[r²SCAN+rVV10] KF·4H2O (space group #14): net magnetic moment = 0.00 μB/atom
[r²SCAN] WRe3Fe4P4 (space group #26): net magnetic moment = 0.00 μB/atom
[HSEsol] K24AgBi7Cl48 (space group #2): net magnetic moment = 0.00 μB/atom
[r²SCAN+rVV10] CuGa3Te5 (space group #198): net magnetic moment = 0.00 μB/atom
[r²SCAN+U] BiNiO3 (space group R3): net magnetic moment = 0.00 μB/atom
[r²SCAN+rVV10] Ho2ErB6 (space group #191) (remark: 4f moments left out): net magnetic moment = 0.00 μB/atom
[r²SCAN] Os3Ir2ZnSi4 (space group #166): net magnetic moment = 0.00 μB/atom
[r²SCAN] Ni7Si (space group Fm-3m): net magnetic moment = 0.46 μB/atom
[r²SCAN] ScZr2Al (space group #139): net magnetic moment = 0.00 μB/atom
[r²SCAN] HfTi2Os (space group #225): net magnetic moment = 0.60 μB/atom
[r²SCAN] TmIr4B4 (space group #86) (remark: 4f moments left out): net magnetic moment = 0.00 μB/atom
[r²SCAN] SrCaLaCu2ZnSi3 (space group #40): net magnetic moment = 0.00 μB/atom
[r²SCAN+rVV10] SnSi9 (space group #2): net magnetic moment = 0.00 μB/atom
[GGA-PBEsol] YbNi4Si (space group #65): net magnetic moment = 0.00 μB/atom
[r²SCAN+rVV10] Ba5Ru2O9I2 (space group #160): net magnetic moment = 0.00 μB/atom
[r²SCAN] Mn9Pt2B8 (space group #119): net magnetic moment = 0.82 μB/atom
[r²SCAN+rVV10] Cs2SnSe3 (space group #12): net magnetic moment = 0.00 μB/atom
[r²SCAN] Pd9Zn3B (space group #14): net magnetic moment = 0.00 μB/atom
[r²SCAN] Bi6SeO12 (space group #148): net magnetic moment = 0.00 μB/atom
[GGA-PBEsol] YScSi (space group #139) (remark: the magnetic order is undecided): net magnetic moment = 0.13 μB/atom
[r²SCAN] Sc2Zr5GeSe14 (space group #2): net magnetic moment = 0.00 μB/atom
[HSE06] GeSi7 (space group #166): net magnetic moment = 0.00 μB/atom
[r²SCAN] Sc2Si (space group #62): net magnetic moment = 0.00 μB/atom
[r²SCAN] V4C3N (space group Pm-3m): net magnetic moment = 0.00 μB/atom